Computed values

Task: estimate the DFT-PBEsol result for rock salt Al0.75Sc0.25N with Hf on 12.5% of the cation sites and compensating vacancies on 4.17% of the cation sites (stress-free, one quasi-random Al28Sc12Hf6N48 cell) (remark: not checked against measurements).
Answer: a-axis length 4.252 Å

Q: What does ωB97X-D3(BJ) give for gaseous CoCl(CO) (name: carbonylchlorocobalt)?
A: The R_Co–Cl is 2.145 Å, the R_Co–C is 1.819 Å and the C–Co–Cl angle is 180 deg.

Task: estimate the r2SCAN+rVV10//rev-vdW-DF2 result for the cyclic adsorbate CH(SiI₃)CHCHCHCH on the Si termination of TiSi(210) (lattice constants a > c > b) (remark: the same calculation in rev-vdW-DF2 missed its lab check).
Answer: ΔE_ads (negative for stable adsorption) -2.06 eV and formation energy relative to HI(g), SiH₄(g), CH₄(g) and H₂(g) 2.44 eV

Task: estimate the ωB97M-V//ωB97X-D3(BJ) result for the gas-phase dissociation SiMe2(OiPr)⁻ → SiMe(OiPr) + CH3⁻ (remark: not checked against measurements).
Answer: dissociation energy at 0 K 3.08 eV

Q: What does rev-vdW-DF2 give for the elementary step CH₃C(CH₃)N* + * → CH₃C(CH₂)N* + H* on Co(0001)?
A: The stretched C-H bond length in the TS geometry (bond breaking) is 1.55 Å, the TS imaginary mode frequency with a frozen slab (absolute value) is 992 cm⁻¹, the net charge on the adsorbate at the saddle point (Bader partitioning) is -0.79 e and the zero-point vibrational energy correction to the forward reaction barrier is -0.16 eV.

Q: What does r2SCAN+rVV10 give for the reaction Ta-N + HF → Ta-F + H-N of one molecule with one Ta-N bond in Ta₃N₅ glass (attack on the Ta of one TaN4 unit, at a 1.91 Å bond selected for a low-lying product, leaving N shared by 3 Ta at 109° and 133° to that bond) (remark: this method missed its lab check on reaction energies; a learned potential made the glass; other bonds change too; the search is unsure in glasses with a metal; the molecule splits at another bond first; the attacked bond doesn't fully break)?
A: The ΔE_rxn (vs. free molecule + empty glass, negative = favourable) is -1.97 eV.

Q: What does DFT-r2SCAN give for vacancy-compensated Gd-doped Pca2₁ HfO₂, Gd on 12.5% of cation sites and vacancies on 3.12% of O sites ((001) film, 0% epitaxial strain, one Hf₂₈Gd₄O₆₂ SQS supercell) (remark: not checked against measurements)?
A: The mean static k value at fixed strain is 22.2, the ε_zz^S (static, z along the film normal) is 24.1, the average high-frequency dielectric constant ε_∞ is 4.59, the static relative permittivity ε_r along the long axis a at constant strain is 19.5, the constant-strain static dielectric constant, b-axis component is 23.0 and the low-frequency dielectric constant along [001], the polar axis, at constant strain is 24.1.

Task: estimate the PBE0-D3(BJ)//ωB97X-D3(BJ) result for gaseous GeMe(OH) (name: hydroxo(methyl)germanium) (remark: not checked against measurements).
Answer: vertical ionisation energy (VIE) 8.66 eV, AIE 8.33 eV, vertical electron affinity 0.19 eV, EA (adiabatic) 0.34 eV and vertical detachment energy of the anion 0.42 eV